Simulation summary

formula  space group  case  theory  remark  theoretical widest gap near the Fermi level [eV]  theoretical gap between filled and empty levels [eV]  measured
β-cristobalite SiO2  I-42d  -  DD-r2SCANH  -  10.74  10.74  SiO2 (amorphous): band gap = 8.9 eV (approximate)
Nb4Pt5Sn5  I-4  Nb_{Sn}[0] (4-fold site), periodic cell with 28 atoms  DFT (r2SCAN)  -  0.307  0.307  -
hexagonal Gd2O3  P-3m1  H_{O} (4-fold site), substituted fraction x = 1/18  DFT (r2SCAN)  doubtful: the cell isn't fully relaxed  3.551  0.000  undoped Gd2O3 (Ia-3): band gap = 5.6 eV
Mg2CdSn3O6  P1  F_{O} (site 2 of 3), substituted fraction x = 1/12  HSE06+D3(BJ)  -  1.957  0.000  -